{"formula": "CsKAu2Te2", "sg": "P-3m1", "xc": "r²SCAN+rVV10", "permittivity at 633 nm (ε1)": 6.3, "permittivity at 633 nm (ε2)": 3.5}
{"formula": "LaRhPtGe2", "sg": "P4/nmm", "xc": "r2SCAN", "permittivity at 633 nm (ε1)": 0.02, "permittivity at 633 nm (ε2)": 16}
{"formula": "La2Pd4Al3", "sg": "Cmce", "xc": "r2SCAN", "permittivity at 633 nm (ε1)": -2.9, "permittivity at 633 nm (ε2)": 16}
{"formula": "Sn5Te6", "sg": "R-3m", "xc": "r²SCAN+rVV10", "permittivity at 633 nm (ε1)": 18, "permittivity at 633 nm (ε2)": 43}
{"formula": "MgAg3Au", "sg": "Cmcm", "xc": "r2SCAN", "permittivity at 633 nm (ε1)": -18, "permittivity at 633 nm (ε2)": 4.0}
{"formula": "ZrIrGa", "sg": "P-62m", "xc": "r2SCAN", "permittivity at 633 nm (ε1)": 17, "permittivity at 633 nm (ε2)": 16}
{"formula": "LaIr2As2", "sg": "P4/nmm", "xc": "r2SCAN", "permittivity at 633 nm (ε1)": 5.7, "permittivity at 633 nm (ε2)": 18}
{"formula": "Fe5B3", "sg": "I4/mcm", "xc": "r2SCAN", "permittivity at 633 nm (ε1)": -0.87, "permittivity at 633 nm (ε2)": 20}
{"formula": "Sr4Au", "sg": "Pm-3m", "xc": "r2SCAN", "permittivity at 633 nm (ε1)": -9.7, "permittivity at 633 nm (ε2)": 4.9}
{"formula": "Zr4CrZn3", "sg": "P4/mmm", "xc": "r2SCAN", "permittivity at 633 nm (ε1)": 4.9, "permittivity at 633 nm (ε2)": 23}
{"formula": "Sr3MgAl", "sg": "Cmcm", "xc": "r2SCAN", "permittivity at 633 nm (ε1)": -5.4, "permittivity at 633 nm (ε2)": 7.4}
{"formula": "Mg4Cu3", "sg": "P6/mmm", "xc": "r2SCAN", "permittivity at 633 nm (ε1)": -28, "permittivity at 633 nm (ε2)": 12}